Simulation summary

Compound, Symmetry, System, Method, Electron effective mass m* [m_0]
ordered K0.5Rb1.5HgO2, "Amm2, no. 38", -, PBE+U, 0.74
platinum(IV) sulfide (PtS2), "P-3m1, no. 164", "two-dimensional (2D) nanosheet, thickness of 4 layers", r2SCAN+rVV10, 0.40
CsRbSnCl6, F-43m, -, PBEsol, 0.51
BiSb3Se2Te4, "Pm, no. 6", "two-dimensional (2D) nanosheet, 1L", PBE+D3(BJ), 0.10